First-principles data

At the r2SCAN meta-GGA level, CuSO4 [C2/c] shows a closest S–O contact distance of 1.48 Å and a closest Cu–O contact distance of 1.93 Å. According to r²SCAN+rVV10, trigonal Ba1 Cl6 Mg2 [P-31m] has a closest Mg–Cl contact distance of 2.50 Å and a closest Ba–Cl contact distance of 3.06 Å. At the r²SCAN+rVV10 level, C16H15FN4O [P-1] shows a closest H–N contact distance of 1.01 Å, a closest C–H contact distance of 1.08 Å, a closest C–O contact distance of 1.23 Å, a closest C–N contact distance of 1.31 Å, a closest C–F contact distance of 1.36 Å and a minimum C–C interatomic distance of 1.38 Å. According to r2SCAN meta-GGA, monoclinic Ag5 Au2 Ba4 [P2/m] has a minimum Ag–Ag interatomic distance of 2.77 Å, a closest Ag–Au contact distance of 2.80 Å, a closest Ba–Ag contact distance of 3.34 Å and a closest Ba–Au contact distance of 3.37 Å. At the r2SCAN meta-GGA level, orthorhombic Pt1 Sn1 Tb1 [Pnma] shows a closest Pt–Sn contact distance of 2.68 Å and a closest Tb–Pt contact distance of 3.02 Å. At the r2SCAN meta-GGA level, ZrIrAl [Pnma] shows a closest Ir–Al contact distance of 2.55 Å and a closest Zr–Ir contact distance of 2.64 Å. According to r²SCAN+rVV10, monoclinic C₆H₁₀Cl₆N₄Sn [P2₁/c] has a closest N–H contact distance of 1.02 Å, a closest C–H contact distance of 1.08 Å, a closest H–Cl contact distance of 2.43 Å and a closest Sn–Cl contact distance of 2.43 Å. According to r2SCAN meta-GGA, tetragonal Cr3 Pt1 V4 [P4/mmm] has a closest V–Cr contact distance of 2.54 Å and a closest V–Pt contact distance of 2.62 Å. At the r2SCAN meta-GGA level, orthorhombic In1 La2 Si1 [Amm2] shows a minimum Si–Si interatomic distance of 2.51 Å, a minimum In–In interatomic distance of 2.84 Å, a closest La–Si contact distance of 3.17 Å and a closest La–In contact distance of 3.26 Å. At the r2SCAN meta-GGA level, Er2Re3Si5 [P4/mnc] shows a closest Re–Si contact distance of 2.45 Å and a closest Er–Si contact distance of 2.83 Å. According to r2SCAN meta-GGA, orthorhombic Cu2 Sn1 Zr2 [Cmmm] has a minimum Cu–Cu interatomic distance of 2.48 Å, a closest Cu–Sn contact distance of 2.65 Å and a closest Zr–Cu contact distance of 2.76 Å. According to r²SCAN+U, monoclinic Ga4 Mn2 O9 [C2/c] has a closest Ga–O contact distance of 1.90 Å and a closest Mn–O contact distance of 1.92 Å. According to r²SCAN+rVV10, NaBiSn2Br8 [P2/m] has a closest Bi–Br contact distance of 2.86 Å, a closest Sn–Br contact distance of 2.86 Å and a closest Na–Br contact distance of 2.91 Å. At the r2SCAN meta-GGA level, ZrZnAl [Imma] shows a minimum Zn–Zn interatomic distance of 2.60 Å, a closest Zn–Al contact distance of 2.62 Å and a closest Zr–Al contact distance of 3.06 Å. At the r²SCAN+U level, triclinic Fe2 Li6 O7 [P-1] shows a closest Fe–O contact distance of 1.80 Å and a closest Li–O contact distance of 1.92 Å. According to r²SCAN+rVV10, orthorhombic Au1 Cs2 Nb1 S4 [Fddd] has a closest Nb–S contact distance of 2.31 Å, a closest Au–S contact distance of 2.50 Å and a closest Cs–S contact distance of 3.51 Å. At the r2SCAN meta-GGA level, orthorhombic Ti₆Sn₅ shows a minimum Ti–Ti interatomic distance of 2.68 Å, a closest Ti–Sn contact distance of 2.78 Å and a minimum Sn–Sn interatomic distance of 2.80 Å. At the r2SCAN meta-GGA level, monoclinic Ge1 Na2 Se4 Zr1 [P2/m] shows a closest Zr–Se contact distance of 2.68 Å, a closest Ge–Se contact distance of 2.78 Å and a closest Na–Se contact distance of 2.95 Å. At the r2SCAN meta-GGA level, tetragonal Au2 Cu1 Ta1 [P4mm] shows a closest Cu–Au contact distance of 2.67 Å, a closest Ta–Cu contact distance of 2.72 Å and a minimum Au–Au interatomic distance of 2.88 Å. At the r2SCAN meta-GGA level, Na3Ac2(BO3)3 [Amm2] shows a closest B–O contact distance of 1.36 Å, a closest Na–O contact distance of 2.40 Å and a closest Ac–O contact distance of 2.50 Å. According to r2SCAN meta-GGA, orthorhombic Ba3 Cu3 In1 O12 Sc3 [I222] has a closest Cu–O contact distance of 1.94 Å, a closest Sc–O contact distance of 2.01 Å, a closest In–O contact distance of 2.10 Å and a closest Ba–O contact distance of 2.68 Å. At the r2SCAN meta-GGA level, tetragonal Er1 Ru2 Si2 [I4/mmm] shows a closest Ru–Si contact distance of 2.36 Å and a closest Er–Ru contact distance of 3.15 Å. At the r²SCAN+U level, monoclinic F7 Hf1 Pu1 [P2₁] shows a closest Hf–F contact distance of 1.99 Å and a closest Pu–F contact distance of 2.28 Å. According to r2SCAN meta-GGA, rhombohedral Cu9 In2 Zr1 [R-3m] has a minimum Cu–Cu interatomic distance of 2.44 Å, a closest Cu–In contact distance of 2.80 Å and a closest Zr–Cu contact distance of 2.84 Å. At the r²SCAN+rVV10 level, rhombohedral Cl8 Cs3 K4 Rb1 [R-3m] shows a closest K–Cl contact distance of 3.13 Å, a closest Rb–Cl contact distance of 3.33 Å and a closest Cs–Cl contact distance of 3.40 Å. At the r2SCAN meta-GGA level, Li6CaBr8 [Fm-3m] shows a closest Li–Br contact distance of 2.79 Å and a closest Ca–Br contact distance of 2.83 Å. At the r2SCAN meta-GGA level, tetragonal As5 Ba2 Cu6 [I4/mmm] shows a closest Cu–As contact distance of 2.41 Å and a closest Ba–As contact distance of 3.41 Å. At the r2SCAN meta-GGA level, tetragonal Co1 Ga8 Zr2 [P4/mmm] shows a closest Co–Ga contact distance of 2.42 Å, a minimum Ga–Ga interatomic distance of 2.56 Å and a closest Zr–Ga contact distance of 2.88 Å. At the r2SCAN meta-GGA level, orthorhombic Ag3 In1 [Pmm2] shows a minimum Ag–Ag interatomic distance of 2.91 Å and a closest Ag–In contact distance of 2.93 Å. At the r2SCAN meta-GGA level, hexagonal Cu1 Ga1 N2 Ti4 [P-6m2] shows a closest Ti–N contact distance of 2.07 Å, a closest Ti–Cu contact distance of 2.70 Å and a closest Ti–Ga contact distance of 2.77 Å. According to r²SCAN+U, orthorhombic Cu1 Hg1 O4 Pt1 [Imma] has a closest Cu–O contact distance of 1.98 Å, a closest Pt–O contact distance of 2.02 Å and a closest Hg–O contact distance of 2.23 Å. At the r²SCAN+U level, triclinic Cr1 O8 Ta2 Zn2 [P-1] shows a closest Ta–O contact distance of 1.83 Å, a closest Zn–O contact distance of 1.95 Å and a closest Cr–O contact distance of 2.01 Å.